Computed values

* Zr2HfO (C2/c), (001)-oriented surface: r2SCAN meta-GGA E_surf 1.94 J/m²